First-principles data

Li2Mg3SnP4 [P-42m] was studied in derived from HSE06, and from the study of doping limits (r2SCAN, against HSE06's band edges), where its Fermi energy range ΔEF between the two doping limits equals 0.24 eV.